Computed values

diamond cubic elemental silicon (Fd-3m), substitutional sulfur, neutral by HSE06 hybrid DFT (remark: rough, as its electronic state depends on the k-points; the force constants are rough) => on-site force constant of S (softest direction) 4.4 eV/Å², on-site force constant of S (intermediate direction) 4.4 eV/Å², on-site force constant of S (stiffest direction) 6.9 eV/Å²